## sodium cadmium phosphide NaCdP (Pnma, orthorhombic)
r²SCAN results
atomic volume: 20.9 Å3/atom